| compound | symmetry | method | result |
|---|---|---|---|
| BaCo3(CO3)4 | R3 | r2SCAN+U | nearest neighbours (C–O) 1.27 Å; nearest neighbours (Co–O) 2.04 Å; nearest neighbours (Ba–O) 2.59 Å |
| Zr3TiRh2 | P4/mmm, no. 123 | r2SCAN meta-GGA | resistivity times mean free path along worst axis 30.8 ×10⁻¹⁶ Ω m² |